Calculated properties

amorphous HfO2 with 6.7 OH/nm², reaction O-H* + HfCp2Me2 → O-Hf(C5H5)2Me* + CH4 (HfCp2Me2 = bis(cyclopentadienyl)dimethylhafnium) at a full inhibitor layer of (dimethylamino)trimethylsilane (bound by SiMe3(NMe2) + H* → SiC3H9* + C2H7N; 2.5 per nm²), A = 1.19 nm² per cell / rev-vdW-DF2//r2SCAN+rVV10 (remark: not checked against measurements; one patch of a glass that a learned potential made) / transition-state level, with the zero of energy at the separated reactants 1.55 eV / activation barrier relative to the adsorbed state 2.21 eV / ΔE‡ shift of the TS level by the inhibitor (inhibited − uninhibited, best site on each) 1.82 eV / reaction energy before product desorption, relative to the separated reactants -0.70 eV / net reaction energy with reactants and products at infinite separation -0.57 eV
InGaZnO4 in the amorphous state, Zn atom (bonded to 5 O; to 4 O without the defect; 3.28 Å from the defect) at interstitial H (charge -1; as H on metal; nearest metals In at 1.9 Å, In at 2.0 Å, Zn at 3.3 Å, Zn at 3.3 Å and Ga at 3.3 Å) / LAK on r2SCAN geometries (remark: such values missed their lab check; a learned potential made the glass; usually not the lowest form at this charge) / ⁶⁷Zn quadrupolar coupling constant C_Q -19.3 MHz
the 180° domain wall on (100) in polar orthorhombic (Pca21) ZrO2, with the tetragonal pattern kept and the polar layers in register, strained across the polar axis by +1.5% along a and 0% along b / r2SCAN+rVV10 / l_av(Zr), domain interior 2.168 Å / mean bond length d_av of Zr in the domain-wall layer 2.166 Å / mean bond length l_av of Zr at the top of the barrier to domain-wall motion 2.178 Å
Ge, diffusion of the Se(Ge)-v(Ge) complex, path: the lowest for long-range travel, charge -2 / HSE06 / diffusion energy barrier 1.28 eV
the reaction Ta(NH3)Cl4* → TaCl4* + NH3* on N-terminated ε-TaN(10-11) / r2SCAN+rVV10//rev-vdW-DF2 (remark: the same calculation in rev-vdW-DF2 missed its lab check) / activation energy (E_a) relative to the adsorbed reactant state 1.10 eV
pristine Pt(111), reaction Hf(NMe2)4 → Hf(NMe2)3* + NMe2* (Hf(NMe2)4 = tetrakis(dimethylamido)hafnium), A = 1.07 nm² per cell / rev-vdW-DF2//r2SCAN+rVV10 (remark: r2SCAN+rVV10 missed its lab check on barriers; a higher saddle may lie on the way; crowded by its periodic images; its electronic state is in doubt) / activation barrier relative to the adsorbed state 0.92 eV / transition-state level, with the zero of energy at the separated reactants -2.56 eV
S in place of one Si atom 4.4 Å below the Si-terminated tetragonal WSi2(112) surface / rev-vdW-DF2 (remark: this method missed its lab check on pure metals) / E_sub (S from H2S(g) − H2(g), Si to Si(s)) 0.86 eV
amorphous oxide of In and Zn in the atomic ratio 1:3, O atom (neighbours Zn at 2.08 Å (which has 4 O), Zn at 2.14 Å (4 O), In at 2.14 Å (5 O), Zn at 2.18 Å (5 O), In at 2.21 Å (4 O); 2.56 Å from the defect) at an O vacancy holding one H (charge +1; as H on metal; the missing O was bonded to 2 In and 2 Zn; nearest metals Zn at 1.8 Å, In at 2.2 Å, In at 2.4 Å, Zn at 2.6 Å and Zn at 3.0 Å) / r2SCAN (remark: not checked against measurements; a learned potential made the glass; without the cell's charged background, about 0.2 eV higher per unit of positive charge; with the core hole its sign may differ) / initial-state chemical shift of the O 1s binding energy from its mean in the defect-free film 0.65 eV / initial-state O 1s core-level binding energy shift relative to the same atom in the defect-free structure 0.36 eV
fragmentation of Ir(211)-bound BH2OC(CF3)(CHC(CF3)(O)) into BH2 and hexafluoroacetylacetonate (hfac) adsorbates, hfac: hexafluoroacetylacetonate / r2SCAN+rVV10//rev-vdW-DF2 (remark: the same calculation in rev-vdW-DF2 missed its lab check; a bond is so stretched that an adsorbate may be little more than its pieces; a lower path, on which other bonds change too, may exist; the barrier may be far too high, as the path may not begin at the reactant's lowest pose; further bonds break past the saddle) / activation energy (E_a) relative to the adsorbed reactant state 0.84 eV
Cl substituting for Al at the Σ5 (310)[001] symmetric tilt grain boundary in CsCl-type RuAl, substituting for Al 3.2 Å from the boundary plane, one solute atom per 0.84 nm² / r2SCAN (remark: not checked against measurements) / segregation energy relative to a substitutional site in bulk RuAl (negative = favorable segregation) -0.22 eV
clean copper (111) versus OH-terminated amorphous SiO2 (4.1 OH/nm²), initial uptake of methoxo(methyl)bis(methylcyclopentadienyl)hafnium after the inhibitor trimethoxy(propyl)silane (100 Pa; a full layer wherever it stays), precursor supplied at 10 Pa / transition-state theory on r2SCAN+rVV10 (no better than guessing on published processes) (remark: this method missed its lab check on sticking probabilities; first steps on ideal surfaces, not a film's selectivity; one patch of a glass that a learned potential made; the limits are for a further step that takes 1 s or no time; the reference surface relaxed to a lower form; the slab has a lower form; this approach missed its lab check on selectivity; uptake on Cu(111) may be too high) / log10 uptake-rate ratio, Cu(111) over SiO2, at 150 °C (lower bound) -5.2 / log10 uptake-rate ratio, Cu(111) over SiO2, at 250 °C (lower bound) -5.1 / log10 uptake-rate ratio, Cu(111) over SiO2, at 350 °C (lower bound) -4.3 / upper end of the range of log10(rate on Cu(111) / rate on SiO2) for uptake at 150 °C 0.0 / upper end of the range of log10(rate on Cu(111) / rate on SiO2) for uptake at 250 °C -0.1 / upper end of the range of log10(rate on Cu(111) / rate on SiO2) for uptake at 350 °C 0.0
α-Al2O3, O(i)–Ge(Al) center, charge state -3 / r2SCAN / q_Bader(O) for one atom 2.6 Å from the defect center -1.61 e / q_Bader(Al) for one atom 2.7 Å from the defect center 2.51 e / q_Bader(O) for one atom 3.1 Å from the defect center -1.69 e / q_Bader(O) for one atom 3.4 Å from the defect center -1.67 e / q_Bader(O) for one atom 3.5 Å from the defect center -1.62 e / q_Bader(Al) for one atom 3.7 Å from the defect center 2.52 e